r²SCAN run on orthorhombic YAu2In2 (Pmmn) finished: abs. cross section per particle volume (small sphere in water, 400–700 nm) = 17 μm²/μm³, abs. cross section per particle volume (small sphere in water, 700–1350 nm) = 4.0 μm²/μm³
r²SCAN run on Y3PdAu2In3 (P-62m) finished: abs. cross section per particle volume (small sphere in water, 400–700 nm) = 15 μm²/μm³, abs. cross section per particle volume (small sphere in water, 700–1350 nm) = 4.9 μm²/μm³
r²SCAN run on tetragonal BaAg4Zn4 (I4/m) finished: abs. cross section per particle volume (small sphere in water, 400–700 nm) = 27 μm²/μm³, abs. cross section per particle volume (small sphere in water, 700–1350 nm) = 3.4 μm²/μm³
r²SCAN+rVV10 run on PtAsBr (P42/mmc) finished: abs. cross section per particle volume (small sphere in water, 400–700 nm) = 18 μm²/μm³, abs. cross section per particle volume (small sphere in water, 700–1350 nm) = 2.2 μm²/μm³